{"compound": "PrAg2Sn2", "space_group": "I4/mmm", "method": "r²SCAN+rVV10", "density [g/cm3]": 8.28, "decomposition energy (negative if stable) [meV per atom]": 26, "Fermi-level density of states [per eV per atom]": 0.21}
{"compound": "ordered Hf0.5Ti1.5N", "space_group": "Amm2, No. 38", "method": "the Boltzmann equation for a metal (on r²SCAN's electron-phonon coupling, with PBEsol's spin-orbit correction)", "conduction-electron mean free path at 300 K calculated with r2SCAN plus any correction for spin-orbit interaction [nm]": 5.1, "phonon contribution to the electrical resistivity at 300 K [micro-ohm cm]": 28.82, "r2SCAN resistivity of a square wire of width 8 nm at 300 K, including any spin-orbit correction [micro-ohm cm]": 21.1, "Drude momentum relaxation time of electrons at 300 K in r2SCAN, with any spin-orbit coupling correction included [fs]": 12.0, "ρ_max/ρ_min over directions (r2SCAN, SOC-corrected where applicable)": 3.36, "r2SCAN electron-phonon resistivity at 300 K in the lowest-resistivity direction, including any SOC correction [micro-ohm cm]": 15.65}
{"compound": "Ag2ZnAl", "space_group": "Pmm2, No. 25", "method": "r²SCAN", "density [g/cm3]": 7.97, "decomposition energy (negative if stable) [meV per atom]": 26, "energy of cohesion [eV per atom]": 2.72, "Fermi-level density of states [per eV per atom]": 0.27}
{"compound": "CsPrS2", "space_group": "R-3m", "method": "r²SCAN", "maximum directional lattice thermal conductivity at 300 K from the Boltzmann transport equation with r2SCAN [W/m-K]": 3.32}
{"compound": "HgGaSbTe", "space_group": "R3m", "system": "temperature: 300, mass of: Hg, mass: 69.7", "method": "Boltzmann equation in r²SCAN, with Hg's mass set to 69.7", "remark": "without scattering by electrons", "directionally averaged κL at 300 K from the r2SCAN phonon BTE with one element's mass altered [W/m-K]": 3.04, "largest eigenvalue of κ_lat (r2SCAN, phonon BTE, T = 300 K, one element's mass altered) [W/m-K]": 3.24, "r2SCAN BTE phonon thermal conductivity κph in the direction of poorest heat conduction at 300 K, with one element assigned a different mass [W/m-K]": 2.62, "κ_lat anisotropy ratio (max/min) at 300 K from the r2SCAN phonon BTE with mass substitution on a single element": 1.24, "isotopically pure average lattice thermal conductivity at 300 K (r2SCAN, BTE, one element's mass changed) [W/m-K]": 3.05, "r2SCAN phonon thermal conductivity in the a direction at 300 K from Boltzmann transport theory with one element's mass artificially altered [W/m-K]": 3.24}
{"compound": "La3AlC3", "space_group": "Pmma, No. 51", "method": "r²SCAN", "width of the spectral range with hyperbolic behavior [eV]": 0.00, "C*ab": 8, "L*": 70, "a* (CIE 1976 L*a*b*)": 4, "b* value": 7, "minimum plasma energy over polarizations [eV]": 1.79}
{"compound": "CdZn4Se4S", "space_group": "I-4, No. 82", "system": "temperature: 300", "method": "r²SCAN", "maximum directional lattice thermal conductivity at 300 K from the Boltzmann transport equation with r2SCAN [W/m-K]": 7.75, "average LTC at 300 K excluding isotope scattering, from r2SCAN Boltzmann transport calculations [W/m-K]": 7.84, "four-phonon scattering fraction for heat-carrying modes at 300 K from the Boltzmann transport equation with r2SCAN [%]": 12.1, "mean free path above which phonons carry half of the heat at 300 K (Boltzmann transport, r²SCAN) [nm]": 204.4, "r2SCAN phonon thermal conductivity in the a direction at 300 K from Boltzmann transport theory [W/m-K]": 7.75, "lattice thermal conductivity along the b axis at 300 K (BTE, r2SCAN) [W/m-K]": 7.75}
{"compound": "ScNiCu(112) surface", "space_group": "Pnma, No. 62", "system": "spin-unpolarized", "method": "r²SCAN", "E_surf [J/m^2]": 1.6}
{"compound": "kyanite (Al2SiO5)", "space_group": "P-1, No. 2", "method": "r²SCAN", "ε_elec from r2SCAN": 2.92}
{"compound": "Ag3SnTe3", "space_group": "R-3, No. 148", "method": "Boltzmann equation in r²SCAN", "mean fractional phonon linewidth ⟨Γ/ω⟩ at T = 300 K from r²SCAN [%]": 13.3}
{"compound": "YHf3N4", "space_group": "C2/m, No. 12", "method": "r²SCAN", "V/N [Å³ per atom]": 12}
{"compound": "Ag3Mo3O9(AsO4)", "space_group": "R-3m, No. 166", "method": "time-dependent r²SCAN", "main peak position of the TDDFT energy-loss function [eV]": 22.2}